Task: estimate the DFT (LDA) result for Na2BrI in P4/mmm.
Answer: G_H 11.95 GPa, isotropic Young's modulus in the Voigt–Reuss–Hill (VRH) scheme 30.56 GPa, C11 38.61 GPa, C12 20.60 GPa and C13 9.71 GPa